Calculated properties

PBEsol ΔSCF on r²SCAN geometries gives an added Mg atom (bonded to 5 O at 1.91 to 2.08 Å; 3.1 Å into the amorphous HfO2 from the electrode's outer plane) at Mg on Hf's site (3.1 Å into the amorphous HfO2 from the electrode's outer plane) in a stack of metal-insulator-metal stack (amorphous HfO2, TiN(001) electrodes, O excess of 5.2 atoms/nm²) (remark: atoms' shifts narrowly missed their lab check; one small model of the interface; the stack has a lower, rebuilt form; the oxide's binding energies are probably too high) a core-level Mg 2p binding energy (from the Fermi level, calibrated to one measured line) of 49.08 eV. LAK ΔSCF on r²SCAN geometries gives an added Mg atom (bonded to 5 O at 1.93 to 2.33 Å; 2.5 Å into the amorphous Al2O3 from the electrode's outer plane) at Mg on Al's site (2.5 Å into the amorphous Al2O3 from the electrode's outer plane) in a stack of Mo(110)/a-Al2O3/Mo(110) stack with 6.2 extra O atoms per nm² (remark: atoms' shifts narrowly missed their lab check; one small model of the interface; the stack has a lower, rebuilt form; the oxide's binding energies are probably too high) a core-level Mg 2p binding energy (from the Fermi level, calibrated to one measured line) of 49.62 eV.